Calculations on O on C's site next to Ti on Si's site in 4H-SiC (space group P63mc) (4H polytype, charge +1, spin 1/2, on the hexagonal site of C and the quasi-cubic site of Si, about Cs symmetry, nucleus: Si with 4 C at 1.85 to 1.91 Å, 3.23 Å from the atom with the most spin, mean of 2 alike) with DFT-HSE06 (remark: the isotropic part lacks core polarization) yield a principal ²⁹Si hyperfine value (smallest in size) of -11.3 MHz, a principal ²⁹Si hyperfine value (middle in size) of -11.9 MHz and a principal ²⁹Si hyperfine value (largest in size) of -13.7 MHz.